First-principles data

amorphous InGaZnO4 of low density (5.24 g/cm³), O atom (bonded to 1 In and 2 Ga; 2.83 Å from the defect) at an O vacancy holding two H (charge 0; as two H on metals; the missing O was bonded to 2 Ga and 1 Zn; nearest metals Zn at 1.7 Å, Ga at 2.0 Å, Ga at 2.7 Å, Zn at 2.8 Å and Zn at 3.5 Å) | LAK on r2SCAN geometries (remark: such values missed their lab check; a learned potential made the glass; includes a lasting rearrangement of the glass) | quadrupole coupling C_Q of ¹⁷O: 4.52 MHz